First-principles data

tetragonal OsBeSi in I4mm was studied in r2SCAN meta-GGA, where its ΔEf equals -0.51 eV/atom.

Within GGA-PBEsol, rhombohedral CuZnSe₂ in R3m is found to have a bulk modulus K of 72 GPa.

orthorhombic strontium peroxide (SrO₂) in Immm was studied in HSE06 hybrid DFT, where its theoretical smallest valence-to-conduction band separation at the same k-point equals 4.35 eV.

rock-salt yttrium monotelluride in Fm3̄m was studied in r2SCAN+rVV10, where its plasma frequency anisotropy ωp,mid/ωp,max along the principal axes equals 1, its planar-surface αs equals 41 %, its visible light transmission (VLT) at 10 nm film thickness equals 77 %, its quasi-static Q_LSPR (−ε1/ε2) at 633 nm equals 0.81, its reflectivity at 633 nm equals 48 % and its polarization contrast in reflectance at 633 nm equals 0 points.

Ag2CdSnSe4 in Pc was studied in HSE06 hybrid DFT, where its theoretical smallest valence-to-conduction band separation at the same k-point equals 0.99 eV.

rhombohedral Mg₄VO₅ in R3̄m (temperature: 300) was studied in r2SCAN+U (remark: without scattering by spins), where its maximum directional κL at room temperature from the r2SCAN+U phonon Boltzmann transport equation equals 30.88 W/(m·K), its r2SCAN+U BTE mean phonon thermal conductivity at room temperature neglecting phonon-isotope scattering equals 28.88 W/(m·K), its κL along a at room temperature (BTE, r2SCAN+U) equals 30.88 W/(m·K), its lattice thermal conductivity along the b axis at room temperature (BTE, r2SCAN+U) equals 30.88 W/(m·K) and its phonon thermal conductivity in the c direction at room temperature from the BTE with r2SCAN+U force constants equals 17.61 W/(m·K).

Within r2SCAN meta-GGA, the (202̄1) surface plane of Ta₂GaC MAX phase is found to have a γ_surf of 2.23 J/m^2.

cubic Nb₃Bi in Pm3̄n was studied in GGA-PBEsol, where its average volume per atom equals 18.7 Å³ per atom.

orthorhombic LiGa₂PS₂ in Cmc2₁ was studied in r2SCANh, where its ε_inf equals 5.54, its min. optical phonon freq. (Γ point) equals 68 cm⁻¹ and its highest Γ-point phonon frequency including LO–TO splitting equals 437 cm⁻¹.

Within r2SCAN meta-GGA, rhombohedral Ti₂B₂C in R3̄m is found to have a net magnetic moment μ of 0.00 μ_B/atom.

Within r2SCAN+rVV10, the (312) surface plane of orthorhombic BiAlTe in Pnma is found to have a γ_surf of 0.60 J/m^2.

Within r2SCAN meta-GGA, orthorhombic Sm₂GeO₅ in Pnma (remark: 4f moments left out) is found to have a net magnetic moment μ of 0.00 μ_B/atom.

Within r2SCANh, rhombohedral Ni₉MnTi₆O₂₄ in R3 (remark: the magnetic order is undecided) is found to have a largest atom-resolved magnetic moment of 2.47 μB, a saturation magnetic polarisation Js of 0.27 T and an energy of the lowest non-ferromagnetic order relative to the ferromagnetic state of -20 meV per magnetic atom.

Within r2SCAN+U, monoclinic Mg₂NiO₃ in C2/m is found to have a net magnetic moment μ of 0.00 μ_B/atom.

tetragonal IrV₂O₆ in P4₂/mnm was studied in r2SCAN meta-GGA, where its theoretical bandgap energy equals 0.00 eV.

RhSbAs in P21/c was studied in r2SCAN+rVV10, where its bulk modulus K equals 136 GPa.

Within Meep, on r2SCAN+rVV10 with the gap of HSE06, triclinic Sb₄O₄BrF₃ in P1̄ is found to have a WGP extinction ratio at 193 nm of 51.5 dB and an optical transmission through the wire-grid polarizer (WGP) at 193 nm of 28 %.

trigonal Lu₂ZrN₃ in P3̄m1 was studied in r2SCAN meta-GGA, where its width of the transparency window above the lowest plasmon equals 0.42 eV, its photon-energy span of the hyperbolic band equals 0.16 eV, its C* value in CIELAB colour space equals 30, its CIELAB lightness equals 42, its redness (a*) equals 26 and its color coordinate b* equals -14.

Ba6IrAu in C2 was studied in r2SCAN meta-GGA, where its density equals 4.78 g/cc, its decomposition energy (negative if stable) equals -14 meV atom⁻¹, its cohesion energy equals 3.21 eV/atom and its total DOS at the Fermi energy equals 0.58 per eV per atom.

Within r2SCAN meta-GGA, cubic CdRh₂Se₄ in Fd3̄m is found to have a ΔEf of -0.58 eV/atom.

tetragonal NaF₂ in I4/mmm was studied in r2SCAN meta-GGA, where its average volume per atom equals 12.2 Å³ per atom.

SrTa2Nb2O6 in P4/mmm was studied in r2SCAN meta-GGA, where its net magnetic moment μ equals 0.00 μ_B/atom.

Within Boltzmann equation in PET-OMat, on a structure that the potential relaxed and DFT didn't, Sm3VO7 in C2/m (temperature: 300) is found to have a direction-averaged lattice thermal conductivity at room temperature from the phonon BTE with a machine-learning interatomic potential of 1.44 W/(m·K), a lattice thermal conductivity along the most conductive direction at room temperature from the Boltzmann transport equation with a machine-learned potential of 1.73 W/(m·K), a smallest principal value of the MLIP-based BTE lattice thermal conductivity tensor at room temperature of 1.17 W/(m·K), a ratio of maximum to minimum directional lattice thermal conductivity at room temperature from the Boltzmann transport equation with a machine learning interatomic potential of 1.48, a direction-averaged LTC in the isotopically pure limit at room temperature (MLP-based phonon BTE) of 1.44 W/(m·K) and an average phonon linewidth as a percentage of frequency at room temperature from a BTE calculation with a machine learning potential (MLP) of 3.19 %.

orthorhombic ordered Sc₀.₅Al₀.₅N in Pna2₁ was studied in r2SCAN meta-GGA, where its density equals 3.42 g/cc, its decomposition energy (negative if stable) equals 177 meV atom⁻¹ and its cohesion energy equals 6.03 eV/atom.